Calculated properties

Q: What does AM05 give for rutile-type MgH2 (uniaxial strain ε = +0.5% along [110])?
A: The energy relative to the unstrained cell is 0.079 meV/atom and the uniaxial stress, positive in tension is 0.503 GPa.

Q: What does MACE-MPA-0 (machine-learned potential) give for BaAu2 in P6/mmm, #191 (+1% (10-10) biaxial strain, out-of-plane dimension fixed)?
A: The energy relative to the unstrained cell is 1.581 meV/atom and the mean in-plane stress, positive in tension is 0.838 GPa.

Task: estimate the DFT (PBEsol) result for TiSiO4 in I-4m2 (+2.4% uniaxial strain along [110], other dimensions held).
Answer: energy relative to the unstrained cell 5.579 meV/atom and uniaxial stress, positive in tension 7.750 GPa

Task: estimate the PET-OMAD-S (machine-learned potential) result for quartz (SiO2) in P3121, #152 (+2.4% (0001) biaxial strain, out-of-plane dimension fixed).
Answer: energy relative to the unstrained cell 3.797 meV/atom and mean in-plane stress, positive in tension 1.841 GPa

Task: estimate the DFT (PBE) result for InGaN2 in P3m1 (-1% biaxial strain in the (0001) plane).
Answer: energy relative to the unstrained cell 2.555 meV/atom and mean in-plane stress, positive in tension -2.902 GPa

Q: What does PET-MAD-S 1.6 (machine-learned potential) give for rutile SnO2 (+0.75% biaxial strain parallel to (001))?
A: The energy relative to the unstrained cell is 1.329 meV/atom and the mean in-plane stress, positive in tension is 2.313 GPa.

Task: estimate the modified Tersoff (force field) result for hexagonal diamond Si in P63/mmc, #194 (+3% (10-10) biaxial strain, out-of-plane dimension fixed).
Answer: energy relative to the unstrained cell 25.99 meV/atom and mean in-plane stress, positive in tension 6.455 GPa

Q: What does SevenNet-l3i5 (machine-learned potential) give for α-BeSO4 (+1% biaxial strain parallel to (001))?
A: The energy relative to the unstrained cell is 0.350 meV/atom and the mean in-plane stress, positive in tension is 0.449 GPa.

Q: What does DFT (PBEsol) give for K2PdC2 in P-3m1, #164 (uniaxial strain ε = +0.5% along [0001])?
A: The energy relative to the unstrained cell is 0.477 meV/atom and the uniaxial stress, positive in tension is 1.338 GPa.

Q: What does PET-OMat-S (machine-learned potential) give for wurtzite BN (+2% (10-10) biaxial strain, out-of-plane dimension fixed)?
A: The energy relative to the unstrained cell is 14.02 meV/atom and the mean in-plane stress, positive in tension is 18.10 GPa.

Task: estimate the PET-MAD-S 1.6 (machine-learned potential) result for Ge2SiC in P-4m2, #115 (uniaxial strain ε = -2% along [001]).
Answer: energy relative to the unstrained cell 3.193 meV/atom and uniaxial stress, positive in tension -3.055 GPa

Task: estimate the SevenNet-0+D3(BJ) (machine-learned potential) result for CsAu in Pm-3m, #221 (+2.4% (110) biaxial strain, out-of-plane dimension fixed).
Answer: energy relative to the unstrained cell 4.431 meV/atom and mean in-plane stress, positive in tension 0.710 GPa

Task: estimate the DFT (PBE) result for cubic Li3Sb (+1.6% strain along [110], no Poisson relaxation).
Answer: energy relative to the unstrained cell 1.112 meV/atom and uniaxial stress, positive in tension 1.252 GPa

Task: estimate the DFT (r2SCAN) result for zinc-blende ZnSe in F-43m (+2% biaxial strain in the (001) plane).
Answer: energy relative to the unstrained cell 4.591 meV/atom and mean in-plane stress, positive in tension 1.532 GPa

Task: estimate the GFN1-xTB (tight binding) result for CuAu-ordered GaAlAs2 in P-4m2, #115 (+2.4% (110) biaxial strain, out-of-plane dimension fixed).
Answer: energy relative to the unstrained cell 10.15 meV/atom and mean in-plane stress, positive in tension 2.736 GPa

Q: What does DFT (PBEsol) give for GaAl2N3 in I4/mmm, #139 (uniaxial strain ε = +2% along [100])?
A: The energy relative to the unstrained cell is 4.835 meV/atom and the uniaxial stress, positive in tension is 9.055 GPa.